Calculated properties

At the TASK level, a Si vacancy with added H near the interface of SiO2 on Si(001) (model 3) (3.4 Å into the Si from interface 1) (remark: one site in one model; shallow levels aren't counted; includes a wider rearrangement of the stack) shows a stable charge with the Fermi level at the VBM of Si of 0.00 e and a stable charge with the Fermi level at the CBM of Si of -1 e.